Calculated properties

Within optB86b-vdW, 3R-NbSe2 in R3m is found to have a net magnetic moment μ of 0.00 μ_B/atom.
ZrI2 in R3m, rhombohedral was studied in r2SCAN+rVV10, where its net magnetic moment μ equals 0.00 μ_B/atom.
Mg2Ga2Se5 in Imm2, orthorhombic was studied in r²SCAN, where its net magnetic moment μ equals 0.00 μ_B/atom.
Within r2SCAN+rVV10, Al4Te3SBr4 in P1, triclinic is found to have a net magnetic moment μ of 0.00 μ_B/atom.
LiIn2Se3I in Cm, monoclinic was studied in r2SCAN+rVV10, where its net magnetic moment μ equals 0.00 μ_B/atom.
BaSmCu2O5 in P4/mmm, tetragonal was studied in r²SCAN (remark: 4f moments left out), where its net magnetic moment μ equals 0.00 μ_B/atom.
Within PBE, Na4AuPbSb in R3m is found to have a net magnetic moment μ of 0.00 μ_B/atom.
Within r²SCAN, CaLuNi2As2 in P63/mmc is found to have a net magnetic moment μ of 0.00 μ_B/atom.